Simulation summary

[PET-OMat-S (machine-learned potential)] LiHfZrN3 in C2/m, #12: shear modulus (Hill average) = 70.28 GPa, Young's modulus (Hill average) = 178.8 GPa, highest zone-centre vibration of the computed cell = 669.8 cm⁻¹, energy of mixing from LiHf2N3 and LiZr2N3 in the P-3m1 structure = 1.150 meV/atom, Poisson's ratio (Hill average) = 0.272, longitudinal speed of sound in a polycrystal = 5.474 km/s
[DFT-PBEsol] Pd7BiTe2 in I4/mmm, #139, (100) facet, 4.3 Å film: work function = 4.32 eV
[DFT-PBEsol] K2CuCoH6 in P-3m1, (11-20) surface, 11.1 Å film: electron affinity = 2.13 eV
[DFT (r2SCAN)] Ti5Nb in Amm2, #38, (010) facet, 9.8 Å film: surface energy = 1.98 J/m²
[DFT-PBEsol] Cr5Fe3 in Cmmm, #65, (010) facet, 5.9 Å film (remark: doubtful): surface energy = 3.33 J/m²
[DFT (r2SCAN)] MnCo2Sn in P4/mmm, #123, neutral Sn vacancy (V_Sn), 32-atom cell: density of states within about 0.4 eV of the Fermi level = 0.503 states/eV per atom, spin polarisation near the Fermi level = -18.02 %, net spin moment of the cell = 50.43 μB, largest spin moment on one atom = 3.664 μB
[OFR2] Cr3Ir in Pm-3n: density of states within about 0.4 eV of the Fermi level = 1.388 states/eV per atom
[hybrid DFT (HSE06)] Zr2Si in I4/mcm, La substituting for Zr, 1 in 16 (remark: doubtful: it includes the strain energy of another functional's geometry): substitution energy = 1.89 eV
[hybrid DFT (HSE06)] GdMn2Si2 in I4/mmm, #139: calculated band gap = 0.00 eV
[HSE03] Ir4Ga3Al in P4/mmm, #123, neutral Ir-on-Ga antisite (Ir_Ga) (site 1 of 2), 32-atom cell: density of states within about 0.4 eV of the Fermi level = 0.239 states/eV per atom
[DFT-PBEsol] Zr3InC in C2/m, #12: elastic Debye temperature = 375.7 K
[DFT (r2SCAN)] AgCd2GaS4 in Pmn2_1, #31, Al-for-Cd substitution (Al_Cd), 1 in 8: lattice constant a = 8.160 Å, lattice constant b = 6.900 Å, lattice constant c = 6.642 Å, mean distance from the doped site to its 4 nearest neighbours = 2.299 Å, change in volume per atom = -0.422 %
[DFT (r2SCAN)] CuBiO3, (001) film, about 13 Å thick (on the ordered crystal's own axes), with As for the outermost Bi: ionization energy = 6.54 eV
[ωB97X] RbAgH2Br4 in I222, #23, O-for-Br substitution (O_Br), 1 in 16 (remark: doubtful): calculated widest gap near the Fermi level = 6.062 eV
[GW (G0W0 from PBEsol)] MgCdZn2O4 in P2/m, #10, neutral Cd-on-Mg antisite (Cd_Mg), 32-atom cell: calculated widest gap near the Fermi level = 1.725 eV, calculated gap between filled and empty levels = 1.725 eV
[rVV10] TiBr2 in C2/m, sheet, 4 layers: calculated band gap = 0.15 eV